According to ωB97X-D3(BJ), the transition state of the gas-phase silylation Ir(cod)Cp + SiH4 → Ir(SiH3)(cod) + CpH (singlet path, step 1 of 2; cod: 1,5-cyclooctadiene) has a H–C distance (bond formed in the reaction) of 2.56 angstrom and a MBO(H–C) for the bond formed during the reaction of 0.00.
At the PBEsol level, the band of the skeletal bend at N bonded to two C and two Ir (mixed with the antisymmetric Ir-N stretch of N bonded to two C and two Ir; skeletal bend at Ir bonded to 9 Ir and N; the 2nd highest in wavenumber of 3 such; one mode per cell) at the reacting site before the step SiMe3* → SiMe2* + Me* (earlier: SiMe3(NMe2) dissociates at its bond to NMe2) on pristine Ir(111) (A_cell = 1.0 nm²) (remark: such values missed their lab check in r2SCAN+rVV10) shows a vibrational frequency in the harmonic approximation of 421 1/cm.